{"compound": "Rh2Pd", "space_group": "I4/mmm", "system": "Ni substituting for Rh, 1 in 18", "method": "DFT-r2SCAN", "remark": "doubtful: the cells may be in different spin or electronic states, so their differences needn't come from the stated change", "N(E) within ~0.4 eV of E_F [states/eV per atom]": 1.368}
{"compound": "trigonal TaMo₃Se₇Te", "space_group": "P3m1, trigonal", "system": "neutral Mo-site vacancy (site 3 of 3), supercell of 36 atoms", "method": "DFT (LDA)", "N(E) within ~0.4 eV of E_F [states/eV per atom]": 0.460}